Simulation summary

## Nb$_{2}$F (niobium fluoride) (space group C2/m), NM calculation
r²SCAN results
mean atomic volume: 15.6 Å^3/atom

## Zn$_{2}$MnVN$_{4}$ (zinc manganese vanadium nitride) (space group I-42m)
r²SCAN results
volumetric mass density: 5.33 g cm⁻³
E$_{coh}$: 4.28 eV/atom
DOS at E$_{F}$: 0.074 per eV per atom

## YAl$_{3}$S$_{6}$ (yttrium aluminum sulfide) (space group P4/ncc)
r2SCAN+rVV10 results
total magnetic moment per atom: 0.00 μ_B/atom

## SrRu$_{3}$O$_{9}$ (strontium ruthenium oxide) (space group P-3m1)
r²SCAN results
mean atomic volume: 14.2 Å^3/atom

## beta-cristobalite silicon dioxide (space group I-42d)
PBE0 results
computed band gap E$_{g}$: 8.36 eV
expt.: SiO2 (amorphous): band gap = 8.8 eV (photoconductivity threshold taken as the gap)

## RbMnTe$_{2}$ (rubidium manganese telluride) (space group I-4m2)
r²SCAN results
mean atomic volume: 35.5 Å^3/atom

## Sr$_{2}$YBiSe$_{5}$ (strontium yttrium bismuth selenide) (space group C2/m), NM calculation
r²SCAN results
computed smallest valence-to-conduction band separation at the same k-point: 2.43 eV

## (100)-oriented monoclinic cupric fluoride surface (space group P2$_{1}$/c)
r²SCAN results
ionization potential (IP): 7.36 eV

## Ta$_{9}$B$_{16}$N$_{25}$ (space group P3)
r²SCAN results
computed band gap E$_{g}$: 0.00 eV

## MgVMo$_{3}$N$_{6}$ (magnesium vanadium molybdenum nitride) (space group P-31m), double counting: fixed, bands: r2scan, kelvin: 600
r2SCAN+DMFT at 600 K with a fixed double counting results
magnetic-ion PDOS normalized to the total DOS at the poorer DMFT gap edge (0 when the gap is absent or determined by a wide band): 0.00 %

## Nb2Fe (space group Pmmm), double counting: fixed, bands: pbesol, kelvin: 600
PBEsol+DMFT at 600 K with a fixed double counting results
magnetic-ion PDOS normalized to the total DOS at the poorer DMFT gap edge (0 when the gap is absent or determined by a wide band): 0.00 %

## GeSb$_{2}$Se$_{7}$ (space group P1)
r2SCAN+rVV10 results
mean atomic volume: 29.0 Å^3/atom